DFT results

compound & space group & case & theory & remark & result & experiment \\
\hline
SrNiH6 & R-3m & neutral H vacancy, 32-atom simulation cell & PBEsol & doubtful & net spin moment of the cell 0.335 μB; largest spin moment on one atom 0.137 μB & - \\
Po(311) surface & Pm-3m & 8.0 Å thick film & HSE12 & - & calculated band gap 0.00 eV & bulk Po (Pm-3m): band gap 0 eV (metallic, no gap) \\
In2Al4N3P3 & Cm & - & PET-OMAD-S (machine-learned potential) & - & bulk modulus 100 GPa & - \\
RuNi2Cu2 & R-3m & (10-11) surface, 8.8 Å film & r2SCAN+rVV10 & - & density of states within about 0.2 eV of the Fermi level 1.089 states/eV per atom & - \\
Hf3RuCu2 & P4/mmm & - & r²SCAN & - & volume 16.7 Å³ per atom & - \\
MgYPt2 & Fm-3m & - & mBEEF & - & density of states within about 0.2 eV of the Fermi level 0.474 states/eV per atom; mean Fermi velocity 7.957 10⁵ m/s & - \\
PdNi3GeSi & P3m1 & Au substitutional on Pd, 1 of 6 replaced & r2SCAN+rVV10 & - & density of states within about 0.4 eV of the Fermi level 0.473 states/eV per atom & - \\
In8Te3Se3S2 & Pm & neutral S on the Se site (site 3 of 3), 32 atoms per supercell, pure elements as reference & rVV10 & - & formation energy -0.24 eV & - \\
Hf3TaSe8 & P-3m1 & neutral native Ta interstitial, 36-atom simulation cell & rVV10 & - & density of states within about 0.4 eV of the Fermi level 0.405 states/eV per atom & - \\
Pd5AuAs & P4/mmm & neutral As vacancy, 28-atom simulation cell & HSE06 & - & density of states within about 0.4 eV of the Fermi level 0.397 states/eV per atom & - \\
SrAg6F8 & R-3 & - & HSE12s & - & calculated widest gap near the Fermi level 2.618 eV; calculated gap between filled and empty levels 2.618 eV & - \\
6R-TaSe2 & R3m & Co substitutional on Ta (site 2 of 2), 1 of 8 replaced & HSE06 & doubtful: it includes the strain energy of another functional's geometry & substitution energy 2.46 eV & - \\
SrMgZn & - & thin film exposing the (001) face, ≈8-Å-thick layer, indices in the ordered crystal's lattice basis & HSE06 & - & density of states within about 0.2 eV of the Fermi level 0.679 states/eV per atom & - \\
orthorhombic Cu2CdGeSe4 & - & - & PET-OMat-S (machine-learned potential) & - & volume 23.9 Å³ per atom & - \\
RbKNaSb & P-3m1 & - & MACE-MPA-0 (machine-learned potential) & - & elastic constant C44 7.38 GPa; Poisson's ratio (Hill average) 0.226; longitudinal speed of sound in a polycrystal 2.928 km/s; transverse speed of sound in a polycrystal 1.742 km/s; elastic Debye temperature 167.2 K & - \\
rock-salt VN & - & - & SCAN & - & reflectance at 589 nm 83.70 %; refractive index at 589 nm 0.754; extinction coefficient at 589 nm 3.928; refractive index at 193 nm 2.680; extinction coefficient at 193 nm 1.927 & - \\